hexagonal Pt2 Te1 (No. 194) (+4.5% uniaxial deformation along [1-100], cell otherwise fixed) was studied in HSE06, where its density of states within about 0.2 eV of the Fermi level equals 0.441 states/eV per atom, its energy relative to the unstrained cell equals 25.11 meV/atom and its uniaxial stress, positive in tension equals 8.930 GPa.
Within LDA, monoclinic Ga2 In1 Sr1 Zn1 (No. 5) is found to have a density of states within about 0.4 eV of the Fermi level of 0.314 states/eV per atom.